Calculated properties

crystal	space group	case	functional	remark	E_f [eV]
Pt2NiAl3	R3m	neutral interstitial aluminum (Al_i), 24-atom cell, from the pure elements	DFT (PBEsol)	doubtful: a reported test of magnetic order or of stability may not show what is said of it	-2.68
Zr6CoSn2	P-62m	neutral zirconium-on-tin antisite (Zr_Sn), 27-atom cell, from the pure elements	TM	doubtful: it includes the strain energy of another functional's geometry	2.13
RbKAuP	Amm2	neutral interstitial potassium (K_i), 32-atom cell, from the pure elements	AM05	doubtful: it includes the strain energy of another functional's geometry	2.10
SrTaNO2	P4mm	neutral strontium-site vacancy (V_Sr), 30-atom cell, from the pure elements	SevenNet-0 (machine-learned potential)	-	5.62
Ti3Ni4Si4	C2/m	neutral Si vacancy (9-fold site), 33-atom cell, from the pure elements	r²SCAN+rVV10	doubtful: it includes the strain energy of another functional's geometry	3.68
RbMgAuTe2	C2/m	neutral magnesium-site vacancy (V_Mg), 30-atom cell, from the pure elements	HSE06 hybrid DFT	doubtful: it includes the strain energy of another functional's geometry	3.01
Y3Al2	P4/mbm	neutral aluminum-on-yttrium antisite (Al_Y) (6-fold site), 30-atom cell, Y-rich	r2SCAN meta-GGA	-	2.54
CaYPd6	P4/mmm	neutral Pd vacancy (next to 8 Pd and 4 Y), 32-atom cell, from the pure elements	DFT (PBEsol)	-	1.47
Mg2Au9	P-1	neutral Au vacancy (site 2 of 5), 33-atom cell, Mg-rich	r²SCAN+SOC	doubtful: it includes the strain energy of another functional's geometry	0.31
CoCN2	P63/mmc	neutral nitrogen-site vacancy (V_N), 32-atom cell, from the pure elements	r²SCAN+rVV10	doubtful: it includes the strain energy of another functional's geometry	0.29
Ag3CuIn8	P422	neutral silver-site vacancy (V_Ag) (site 3 of 3), 24-atom cell, from the pure elements	MACE-MPA-0 (machine-learned potential)	-	0.41
LaScAgGa	F-43m	neutral scandium-on-lanthanum antisite (Sc_La), 32-atom cell, from the pure elements	HSE06 hybrid DFT	doubtful: it includes the strain energy of another functional's geometry	-0.12
BaCuPS4	I-4	neutral Cu vacancy, 28-atom cell, from the pure elements	DFT (PBEsol)	-	0.38
Ru4Rh3	P63/m	neutral ruthenium-site vacancy (V_Ru) (next to 5 Rh and 7 Ru), 28-atom cell, Ru-rich	r²SCAN+SOC	doubtful: it includes the strain energy of another functional's geometry	2.14
CaPt7Sb2P2	I4/mmm	neutral P vacancy, 24-atom cell, from the pure elements	r2SCAN meta-GGA	-	3.01
Ti4MoC4N	R-3m	neutral hydrogen in an interstitial position (H_i), 40-atom cell, from the pure elements	DFT (PBEsol)	-	1.16